{"compound": "aqueous cleavage of the Si-O bond of SiF3-OSi(CH3)3 (a cluster model of a silylated oxide or low-k film) by acid hydrolysis with H3O⁺", "system": "with 3 extra explicit water molecules and 1 M etchant, via an associative route", "method": "ωB97M-V/C-PCM//B3LYP-D4", "remark": "this method missed its lab check; the vibrations don't confirm a saddle", "ΔG(TS4) vs. separated reactants (Si–O cleavage, 25 °C) [kJ mol⁻¹]": 88.5}
{"compound": "OH⁻-induced splitting of the Si–N bond of the water-solvated silicon nitride cluster Si(NH2)3-NHSi(NH2)3", "system": "with 3 extra explicit water molecules and 1 M etchant, via an associative route", "method": "PBE0-D3(BJ)/SMD//B3LYP-D4", "remark": "this method missed its lab check", "Gibbs energy of the fourth transition state relative to the separated reactants (Si-N breaks and 2 H transfers, 25 °C) [kJ/mol]": 60.5, "Gibbs free energy of the product complex relative to the separated reactants at 25 °C [kJ mol⁻¹]": -22.5}
{"compound": "Si-O bond breaking by F⁻(aq) in SiO2 modeled as a Si(OSiH3)F2-OSiH3 cluster", "system": "with 3 extra explicit water molecules and 1 M etchant, via an associative route", "method": "PBE0-D3(BJ)/SMD//B3LYP-D4", "remark": "this method missed its lab check", "ΔG(TS4) vs. separated reactants (Si–O cleavage, 25 °C) [kJ mol⁻¹]": 43.0, "Gibbs free energy of the product complex relative to the separated reactants at 25 °C [kJ mol⁻¹]": 7.2}
{"compound": "Si–O bond cleavage in SiF3-OSi(OH)3 (SiO2 cluster model) by OH⁻ and N(CH3)4⁺ in aqueous solution", "system": "associative reaction path, 1 M etchant as a preformed complex, 3 added explicit waters", "method": "PBE0-D3(BJ)/SMD//B3LYP-D4", "remark": "this method missed its lab check; the vibrations don't confirm a saddle", "ΔG(TS4) vs. separated reactants (Si–O cleavage, 25 °C) [kJ mol⁻¹]": -30.7}